GGA-PBEsol gives KGaGeO4 (C2) (remark: doubtful) a direction-averaged hole mass m_h (harmonic mean) of 4.825 m0.

GGA-PBEsol predicts that Co3Al2Si (P4/mmm) (AFM stacking of FM (100) layers) has a mean density of states in a window of roughly ±0.4 eV centred on E_F of 0.600 states/eV per atom, a largest on-site spin moment of 0.000 Bohr magnetons and a ΔE vs. the FM-initialized calculation of 10.40 meV per Co atom.

r²SCAN predicts that Mn4Ir3PtSn4 (P-43m) (up-up-down-down spin configuration) has a largest on-site spin moment of 4.006 Bohr magnetons.

GGA-PBEsol gives LuIn2 (P6/mmm) a volume of 23.4 Å³/atom.

r2SCAN-L gives CaAl2As2 (R-3m) an E_f of -0.80 eV atom⁻¹.

LDA gives Hf2CoSi2 (C2/m) (+3% biaxial strain parallel to (001), zero out-of-plane strain) a mean density of states in a window of roughly ±0.2 eV centred on E_F of 0.698 states/eV per atom.

GGA-PBEsol predicts that In4AlPSb4 (R3m) has a Θ_D (elastic) of 213.1 K.

GAM predicts that TiTa2NiAl8 (Pmm2) has a mean density of states in a window of roughly ±0.4 eV centred on E_F of 0.502 states/eV per atom.